Calculated properties

1. one H2 molecule on free-standing monolayer 1H-MoS2 with two S vacancies, one in each face and as close as they can be: HSE06-D3(BJ) on r2SCAN+rVV10 geometries (remark: r2SCAN+rVV10 missed its lab check on the few such cases measured; one such state, which may not be the lowest) energy relative to the free gas (dissociated and chemisorbed) -1.10 eV
2. one O2 molecule on free-standing pristine graphene: HSE06-D3(BJ) on r2SCAN+rVV10 geometries (remark: r2SCAN+rVV10 missed its lab check on the few such cases measured; bonds of the sheet break open; one such state, which may not be the lowest) energy relative to the free gas (dissociated and chemisorbed) 0.75 eV